formula & symmetry & method & remark & near-Fermi-level density of states (DOS, window half-width ≈ 0.2 eV) [states/eV per atom] & degree of spin polarisation around EF [%] & largest local magnetic moment (spin contribution) [μB] \\
\hline
NiSnO2 & P63/mmc, No. 194 & DFT (LDA) & not the ground state & 0.588 & 41.94 & 0.776 \\